Calculated properties

Formula	Symmetry	Case	experiment	Theory	Remark	ΔEf [eV atom⁻¹]
intermetallic MgVRh₄Ga₂	P4/mmm	-	-	BEEF-vdW	-	-0.62
ordered TaSe₀.₇₅S₁.₂₅	R3m	-	-	r2SCAN+D3(BJ)	-	-1.12
MgCu8	I4/mmm	-	-	HSE06	-	-0.02
InSe (indium(II) selenide)	P6₃/mmc	initially wurtzite	InSe (phase not stated): formation enthalpy -28.2 kcal/mol (298 K, combustion calorimetry)	r2SCAN+SOC	doubtful: it includes the strain energy of another functional's geometry	-0.44